| formula | symmetry | case | method | result |
|---|---|---|---|---|
| MgCr$_{3}$VS$_{8}$ | No. 160 | - | r2SCAN | net spin moment 0.69 Bohr magnetons per atom |
| MgFe$_{4}$Al | No. 216 | double counting: fixed, bands: pbesol, kelvin: 600 | PBEsol+DMFT at 600 K with a fixed double counting | magnetic-ion character at the poorer band edge in DMFT, set to 0 if gapless or if a wide band determines the gap 0.00 %; average long-lived magnetic moment of the Fe atoms from DMFT 1.48 Bohr magnetons |
| VFe$_{4}$Co | No. 156 | - | r2SCAN | E$_{form}$ -0.13 eV per atom |
| beta-NiC$_{2}$O$_{4}$ | - | - | r2SCAN+U | net spin moment 0.00 Bohr magnetons per atom |
| Mn$_{3}$Co$_{4}$Si | No. 139 | - | r2SCAN | net spin moment 1.62 Bohr magnetons per atom |
| Ca$_{3}$Mn$_{2}$Ge$_{3}$O$_{12}$ | No. 88 | - | PBEsol+DMFT at 600 K, paramagnetic | largest instantaneous local magnetic moment along one axis from DMFT 3.98 Bohr magnetons; max. long-lived local moment m$_{z}$ (DMFT, PM phase) 3.91 Bohr magnetons; paramagnetic bandgap E$_{g}$ calculated with DMFT 1.67 eV |
| ordered In$_{0.5}$Al$_{0.5}$N | No. 33 | - | r2SCAN | bulk elastic modulus 174 GPa |
| LiHfPd | P4/nmm | - | r2SCAN | modulus of elasticity in shear 41 GPa; elastic modulus (E) 103 GPa |